Crystal & Symmetry & Case & experiment & Functional & Remark & Result \\
\hline
ordered AlSe$_{0.75}$S$_{0.25}$ & P3m1, #156 & - & - & PET-MAD-S 1.6+D3(BJ) (machine-learned potential) & - & elastic constant C44 11.64 GPa \\
MgZn4O5 & R3m & - & - & MACE-MPA-0+D3(BJ) (machine-learned potential) & - & elastic constant C44 35.59 GPa; Poisson's ratio (Hill average) 0.361; longitudinal speed of sound in a polycrystal 6.170 km/s; transverse speed of sound in a polycrystal 2.876 km/s; elastic Debye temperature 419.8 K \\
Y3AlO6 & R3 & - & - & MACE-MPA-0 (machine-learned potential) & - & elastic constant C44 71.06 GPa; Poisson's ratio (Hill average) 0.303; longitudinal speed of sound in a polycrystal 6.970 km/s; transverse speed of sound in a polycrystal 3.705 km/s; elastic Debye temperature 524.1 K \\
Bi2 S1 Se1 Te1 & R3m, #160 & - & - & PET-OMAD-S+D3(BJ) (machine-learned potential) & - & elastic constant C44 38.63 GPa \\
Al1 As1 B1 Sb1 & P3m1, #156 & - & - & PET-MAD-S 1.6 (machine-learned potential) & - & elastic constant C44 39.74 GPa; Poisson's ratio (Hill average) 0.277; Vickers hardness (empirical estimate) 5.341 GPa; longitudinal speed of sound in a polycrystal 4.950 km/s; transverse speed of sound in a polycrystal 2.748 km/s; elastic Debye temperature 331.4 K \\
SrMg2Bi2 & P-3m1 & - & - & SevenNet-l3i5 (machine-learned potential) & - & elastic constant C44 13.65 GPa; Poisson's ratio (Hill average) 0.341; longitudinal speed of sound in a polycrystal 2.925 km/s; transverse speed of sound in a polycrystal 1.436 km/s; elastic Debye temperature 149.8 K \\
ordered InP$_{0.5}$Sb$_{0.5}$ & P$\bar{4}$m2, #115 & - & - & PBE & - & elastic constant C44 29.88 GPa \\
Cd1 Ge1 Hf1 Mg1 O6 & R3, #146 & - & - & SevenNet-0 (machine-learned potential) & - & elastic constant C44 78.41 GPa; Poisson's ratio (Hill average) 0.298; longitudinal speed of sound in a polycrystal 6.244 km/s; transverse speed of sound in a polycrystal 3.349 km/s; elastic Debye temperature 494.9 K \\
As2 Ca1 Cd2 & P$\bar{3}$m1, #164 & with the lattice vectors of CaCd$_{2}$P$_{2}$ & - & PET-MAD-S 1.6 (machine-learned potential) & - & elastic constant C44 32.34 GPa; Poisson's ratio (Hill average) 0.291; longitudinal speed of sound in a polycrystal 4.340 km/s; transverse speed of sound in a polycrystal 2.356 km/s; elastic Debye temperature 277.5 K \\
Nb1 Zn3 & Pm$\bar{3}$m, #221 & with the lattice vectors of MnZn$_{3}$ & - & PBE & - & elastic constant C44 122.2 GPa; Poisson's ratio (Hill average) 0.283; longitudinal speed of sound in a polycrystal 6.075 km/s; transverse speed of sound in a polycrystal 3.345 km/s; elastic Debye temperature 461.5 K \\
Cd2 Mg2 Se7 Zn3 & R3m, #160 & - & - & SevenNet-0+D3(BJ) (machine-learned potential) & - & elastic constant C44 13.18 GPa; Poisson's ratio (Hill average) 0.369; longitudinal speed of sound in a polycrystal 3.946 km/s; transverse speed of sound in a polycrystal 1.796 km/s; elastic Debye temperature 205.4 K \\
bcc elemental rubidium & - & - & C44 = 1.71 GPa (cubic, single crystal, 170 K), Poisson's ratio = 0.3 (bcc) & PBEsol & - & elastic constant C44 2.02 GPa; Poisson's ratio (Hill average) 0.358 \\
FeCoPt2 & I-4m2 & - & - & MACE-MPA-0 (machine-learned potential) & - & elastic constant C44 123.3 GPa; Poisson's ratio (Hill average) 0.326; longitudinal speed of sound in a polycrystal 4.710 km/s; transverse speed of sound in a polycrystal 2.394 km/s; elastic Debye temperature 332.8 K \\
Co2PF & R-3m & - & - & CHGNet 0.3.0 (machine-learned potential) & doubtful: it relaxed to a cell whose proportions differ from the given one's by over 8% & elastic constant C44 4.91 GPa; Poisson's ratio (Hill average) 0.436 \\
As2 Ca1 Mg2 & P$\bar{3}$m1, #164 & - & - & MACE-MPA-0+D3(BJ) (machine-learned potential) & - & elastic constant C44 42.56 GPa; Poisson's ratio (Hill average) 0.234; longitudinal speed of sound in a polycrystal 5.591 km/s; transverse speed of sound in a polycrystal 3.292 km/s; elastic Debye temperature 383.6 K \\
Cs2 I6 Pb1 Sn1 & P4/mmm, #123 & - & - & PET-MAD-S 1.6 (machine-learned potential) & - & elastic constant C44 4.30 GPa \\
In2Ga3AlP6 & P3m1 & - & - & SevenNet-0 (machine-learned potential) & - & elastic constant C44 24.53 GPa; Poisson's ratio (Hill average) 0.316; Vickers hardness (empirical estimate) 4.330 GPa; longitudinal speed of sound in a polycrystal 5.165 km/s; transverse speed of sound in a polycrystal 2.681 km/s; elastic Debye temperature 316.0 K \\
Fe1 Ni5 Pd1 Re1 & P4/mmm, #123 & - & - & MACE-MPA-0 (machine-learned potential) & - & elastic constant C44 115.4 GPa; Poisson's ratio (Hill average) 0.307; longitudinal speed of sound in a polycrystal 5.449 km/s; transverse speed of sound in a polycrystal 2.877 km/s; elastic Debye temperature 416.1 K \\
rhombohedral Sb2Se3 & R-3m & - & - & SevenNet-0+D3(BJ) (machine-learned potential) & - & elastic constant C44 16.28 GPa \\
Si2 Ta1 Ti1 & P4/mmm, #123 & - & - & PET-OMat-S (machine-learned potential) & - & elastic constant C44 11.97 GPa; Poisson's ratio (Hill average) 0.362; longitudinal speed of sound in a polycrystal 5.166 km/s; transverse speed of sound in a polycrystal 2.404 km/s; elastic Debye temperature 314.5 K \\
CdAlS2F & P4/mmm & on the lattice of PbAlS2F & - & PET-MAD-S 1.6 (machine-learned potential) & - & elastic constant C44 27.81 GPa \\
ordered In$_{0.5}$Ga$_{0.5}$Sb & P3m1, #156 & - & - & PBEsol & doubtful & elastic constant C44 19.80 GPa; Poisson's ratio (Hill average) 0.273; Vickers hardness (empirical estimate) 3.698 GPa; longitudinal speed of sound in a polycrystal 3.736 km/s; transverse speed of sound in a polycrystal 2.086 km/s; elastic Debye temperature 218.8 K \\
Co3 Ru2 W1 & P3m1, #156 & - & - & MACE-MPA-0 (machine-learned potential) & - & elastic constant C44 82.99 GPa \\
Sb3 Th5 & P6$_{3}$/mcm, #193 & - & - & SevenNet-l3i5 (machine-learned potential) & - & elastic constant C44 12.84 GPa; Poisson's ratio (Hill average) 0.365; longitudinal speed of sound in a polycrystal 3.083 km/s; transverse speed of sound in a polycrystal 1.421 km/s; elastic Debye temperature 153.6 K \\